DFT results

| compound | symmetry | case | method | remark | result |
|---|---|---|---|---|---|
| HgMg$_{3}$Se$_{3}$Te | P3m1 | (11$\bar{2}$0) plane strained biaxially by -2.4% | PET-OMat-S+D3(BJ) (machine-learned potential) | without LO-TO splitting | maximum zone-center phonon frequency (no LO-TO splitting) 291 cm^-1 |
| sodium tellurate | I4/mmm | - | r2SCAN | doubtful: two programs disagree under PBEsol | calculated band gap 1.94 eV |